Computed values

* gamma-MoNi3, (100)-oriented surface, 6.2 Å thick: PBE work function Φ 4.93 eV
* HfSe4Sn in I4_1/a, (001)-oriented surface, 13.7 Å thick: PBEsol work function Φ 5.73 eV
* CoMo2S4 in C2/m, (010)-oriented surface, 8.0 Å thick: PBE work function Φ 4.92 eV
* Cu3Se2 in P-421m, (100) surface, 12.5 Å film: PBE work function Φ 5.27 eV